cubic zinc sulfide (110)/gallium phosphide (110) junction | r2SCAN+rVV10 with HSE06 band edges (remark: this method missed its lab check) | conduction band offset (ZnS relative to GaP) 0.10 eV